The etch step (*Ge)2(*GeH)Ge(OH) + HF(g) → (*Ge)2GeF(OH) + *GeH2 (HF breaking the Ge-Ge dimer bond) on Ge(100)-(2×1), with one OH and one H on each dimer, and every OH on the same side of the row (at the Ge that starts bonded to O at 1.80, Ge at 2.44, Ge at 2.45 and Ge at 2.51 Å, whose 2.51 Å bond breaks, 1.28 nm² cell) was studied in HSE06-D3(BJ)//r2SCAN+rVV10 (remark: its k-points omit Γ, so the gap may be too wide), where its theoretical thin-slab energy gap before the reaction step, taking surface states into account equals 1.77 eV, its highest occupied level of the slab relative to the vacuum level before reaction equals -5.31 eV, its lowest unoccupied level of the slab relative to the vacuum level before reaction equals -3.55 eV, its theoretical energy gap Eg of the thin slab with its surface states at the transition state equals 1.56 eV and its theoretical thin-slab band gap including surface states with the products adsorbed equals 1.86 eV.
Within r2SCAN+rVV10, the etch step CF3I(g) → CF3 (on 1 Ga) + I (on 1 Ga), where the CF3 is held only through its F, with no bond from its C to the surface (CF3I breaking its C-I bond) on clean (10-10) facet of GaN (simulation cell of 0.99 nm²) (remark: a far lower form of the product probably exists) is found to have a theoretical thin-slab band gap including surface states with the products adsorbed of 0.83 eV.
The reaction Y-O-H* + ZnEt2 → Y-O-ZnEt* + C2H6 (next cycle's ligand exchange; following O-H* + YCp3 → O-Y(C5H5)2* + CpH and then O-Y(C5H5)2* + H2O → O-Y(C5H5)(OH)* + CpH and then O-Y(C5H5)(OH)* + H2O → O-Y(OH)2* + CpH; the grafted Y is bonded to three O and one OH of the surface) on hydroxylated α-cristobalite SiO2(101) (single silanols, 4.9 OH/nm²) (in-plane supercell area of 1.63 nm²) was studied in r2SCAN+rVV10 (remark: a surface group had already gained or lost an atom, unlike in the equation; the reference surface relaxed to a lower form; the starting fragment isn't quite the equation's), where its theoretical E_LUMO − E_HOMO of the thin slab before the step (surface states counted) equals 5.52 eV, its theoretical band gap Eg of the thin slab with surface states at the transition-state geometry equals 3.87 eV and its theoretical E_LUMO − E_HOMO of the thin slab after the step (surface states counted, any volatile product removed) equals 4.96 eV.
The reaction Sb2(g) → Sb2* (adsorption of a growth species) on clean AlAs(001)-c(4×4)β (in-plane supercell area of 1.28 nm²) was studied in HSE06-D3(BJ)//r2SCAN+rVV10 (remark: a bond of the slab itself opens; its k-points omit Γ, so the gap may be too wide), where its theoretical thin-slab gap with surface states, substrate before adsorption equals 1.64 eV, its energy of the highest occupied slab level before adsorption, vacuum-referenced equals -5.55 eV and its E_LUMO of the slab before adsorption, referenced to the vacuum level equals -3.92 eV.
Within HSE06-D3(BJ)//r2SCAN+rVV10, the etch step HBr(g) → Br (on 2 Zn) + H (on 1 O), with the surface's O-Zn formed, and F-Zn and O-Zn parted (HBr splitting its H-Br bond, starting over Zn and O) on fluorinated wurtzite ZnO(10-10), with 11.9 F per nm² (1.34 nm² cell) (remark: the surface is metastable, as it has a lower form) is found to have a theoretical thin-slab energy gap before the reaction step, taking surface states into account of 3.03 eV, a highest occupied level of the slab relative to the vacuum level before reaction of -8.91 eV, a lowest unoccupied level of the slab relative to the vacuum level before reaction of -5.89 eV and a theoretical thin-slab band gap including surface states with the products adsorbed of 2.94 eV.
Within HSE06-D3(BJ)//r2SCAN+rVV10, the etch step *Ga + *AsH2 + HF(g) → *Ga-F + AsH3(g) (HF turning AsH2 into AsH3, with its F going to Ga; once the site has reacted with 2 HF) on clean (110) facet of In0.5Ga0.5As (simulation cell of 1.46 nm²) (remark: its k-points omit Γ, so the gap may be too wide; the alloy is an ordered stand-in; the saddle covers only a later part of the step) is found to have a theoretical energy gap Eg of the thin slab with its surface states at the transition state of 2.05 eV.
The etch step (*N)(*O)2Si(OH) + H2O(g) → (*N)(*O)Si(OH)2 + *OH (H2O breaking the Si-O back bond, with a neighbouring group of the surface as the proton's relay) on amorphous Si2N2O surface with 1.7 NH2/nm², 3.4 OH/nm² and 3.4 NH/nm² (reaction site: Si, initial bonds to O: 1.62, 1.63 and 1.63 Å, to N: 1.71 Å, bond broken: 1.63 Å, cell area: 1.18 nm²) was studied in r2SCAN+rVV10 (remark: one patch of a glass that a learned potential made; one site of one small amorphous model; the surface is metastable, as it has a lower form), where its theoretical thin-slab energy gap before the reaction step, taking surface states into account equals 4.45 eV.
Within r2SCAN+rVV10, the etch step *Al + *OH + HCl(g) + H2O(g) → *Al-Cl + H2O(g) + H2O(g) (HCl turning OH into H2O, with H2O as the proton's relay) on AlN(0001), with OH on three in four of the top Al atoms and H2O on the rest (1.00 nm² cell) (remark: one edge is a state of the slab's back; other bonds change too; the polar slab has an unscreened field; the product has a lower form; the surface is metastable, as it has a lower form) is found to have a theoretical post-step slab gap (thin slab, incl. surface states, free of gaseous products) of 3.36 eV.
Within HSE06-D3(BJ)//r2SCAN+rVV10, the etch step *OH + *OH → *O + H2O(g) (H2O forming from OH and a neighbouring OH; once the site has reacted with 2 HCl) on bare rutile SnO2(110) slab (simulation cell of 1.29 nm²) (remark: sensitive to the slab's thickness; the initial surface may have a lower form) is found to have a theoretical thin-slab energy gap before the reaction step, taking surface states into account of 2.44 eV, a highest occupied level of the slab relative to the vacuum level before reaction of -8.68 eV and a lowest unoccupied level of the slab relative to the vacuum level before reaction of -6.24 eV.
Within HSE06-D3(BJ)//r2SCAN+rVV10, the reaction O-H* + Al2Me6 → O-Al2Me5* + CH4 (first ligand exchange) on hydroxylated α-Al2O3(0001), with 15.3 bridging OH per nm² (1.37 nm² cell) is found to have a theoretical E_LUMO − E_HOMO of the thin slab before the step (surface states counted) of 5.60 eV, a highest occupied level of the slab relative to the vacuum level before the reaction of -6.36 eV, a slab LUMO energy relative to vacuum before the reaction step of -0.76 eV, a theoretical E_LUMO − E_HOMO of the thin slab after the step (surface states counted, any volatile product removed) of 5.59 eV, an ε_HOMO of the product slab relative to the vacuum level after removal of any volatile product of -6.87 eV and an E_LUMO of the reacted slab vs. vacuum (any gas-phase product removed) of -1.28 eV.
The etch step (*N)3SiF + HF(g) + HF(g) → (*N)2SiF2 + *NH + HF(g) (HF breaking the Si-N back bond, with a second HF as the proton's relay) on amorphous Si3N4 with 4.3 NH2 and 4.3 NH per nm² (at the Si that starts bonded to F at 1.60, N at 1.73, N at 1.76 and N at 1.78 Å, whose 1.78 Å bond breaks, 1.16 nm² cell) was studied in HSE06-D3(BJ)//r2SCAN+rVV10 (remark: its edge-sharing tetrahedra may be unusually reactive; one patch of a glass that a learned potential made; one site of one small amorphous model; the surface is metastable, as it has a lower form), where its theoretical post-step slab gap (thin slab, incl. surface states, free of gaseous products) equals 4.62 eV, its position of the slab's highest occupied electronic level after the step and loss of any gaseous product (vacuum level set to zero) equals -5.64 eV and its E_LUMO − E_vac of the slab (after the step, any gaseous product desorbed) equals -1.02 eV.
The reaction O-H* + InMe3 → O-InMe2* + CH4 (first ligand exchange) on 4H-SiC(0001) fully OH-covered, one OH per top Si atom (in-plane supercell area of 0.98 nm²) was studied in HSE06-D3(BJ)//r2SCAN+rVV10 (remark: on the hexagonally stacked one of this polytype's two terraces), where its theoretical E_LUMO − E_HOMO of the thin slab before the step (surface states counted) equals 3.38 eV, its highest occupied level of the slab relative to the vacuum level before the reaction equals -6.30 eV, its slab LUMO energy relative to vacuum before the reaction step equals -2.92 eV, its theoretical band gap Eg of the thin slab with surface states at the transition-state geometry equals 3.38 eV, its theoretical E_LUMO − E_HOMO of the thin slab after the step (surface states counted, any volatile product removed) equals 3.37 eV and its ε_HOMO of the product slab relative to the vacuum level after removal of any volatile product equals -6.33 eV.
The etch step (*O)2(*SiCl)SiCl + Cl2(g) → (*O)2SiCl2 + *SiCl2 (Cl2 breaking the Si-Si dimer bond; O inserted in two of its back bonds) on (100) silicon with a 2×1 dimer reconstruction and every dimer atom singly Cl-terminated (simulation cell of 1.18 nm²) was studied in r2SCAN+rVV10 (remark: its k-points omit Γ, so the gap may be too wide), where its theoretical thin-slab energy gap before the reaction step, taking surface states into account equals 1.59 eV, its theoretical energy gap Eg of the thin slab with its surface states at the transition state equals 1.16 eV and its theoretical thin-slab band gap including surface states with the products adsorbed equals 1.63 eV.
Within HSE06-D3(BJ)//r2SCAN+rVV10, the reaction O-H* + O-Ta(NMe2)4* → (O)2Ta(NMe2)3* + HNMe2 (later ligand exchange; following O-H* + Ta(NMe2)5 → O-Ta(NMe2)4* + HNMe2; the grafted Ta is bonded to two O and one OH of the surface) on hydroxylated monoclinic HfO2 (001) with a bridging OH density of 7.6 nm⁻² (in-plane supercell area of 1.06 nm²) is found to have a theoretical E_LUMO − E_HOMO of the thin slab before the step (surface states counted) of 3.91 eV, a highest occupied level of the slab relative to the vacuum level before the reaction of -5.38 eV, a slab LUMO energy relative to vacuum before the reaction step of -1.47 eV and a theoretical band gap Eg of the thin slab with surface states at the transition-state geometry of 3.24 eV.
Within HSE06-D3(BJ)//r2SCAN+rVV10, the reaction CH3(g) + H* → CH4(g) (abstraction by a radical) at a surface Ge atom next to Si on (001)-oriented silicon with a chemisorbed hydrogen adlayer (2×1 reconstruction) (in-plane supercell area of 2.36 nm²) (remark: its k-points omit Γ, so the gap may be too wide) is found to have a theoretical E_LUMO − E_HOMO of the thin slab before the step (surface states counted) of 2.42 eV, a highest occupied level of the slab relative to the vacuum level before the reaction of -5.61 eV, a slab LUMO energy relative to vacuum before the reaction step of -3.20 eV, a theoretical band gap Eg of the thin slab with surface states at the transition-state geometry of 2.41 eV, a theoretical E_LUMO − E_HOMO of the thin slab after the step (surface states counted, any volatile product removed) of 1.39 eV and an ε_HOMO of the product slab relative to the vacuum level after removal of any volatile product of -5.27 eV.
The etch step NF3(g) → F (on 2 Zn) + NF2 (on 1 O) (NF3 breaking its N-F bond) on bare amorphous InGaZnO4 (1.16 nm² cell) was studied in HSE06-D3(BJ)//r2SCAN+rVV10 (remark: one patch of a glass that a learned potential made), where its theoretical thin-slab energy gap before the reaction step, taking surface states into account equals 2.99 eV, its highest occupied level of the slab relative to the vacuum level before reaction equals -8.03 eV, its lowest unoccupied level of the slab relative to the vacuum level before reaction equals -5.04 eV, its theoretical energy gap Eg of the thin slab with its surface states at the transition state equals 2.96 eV and its theoretical thin-slab band gap including surface states with the products adsorbed equals 2.90 eV.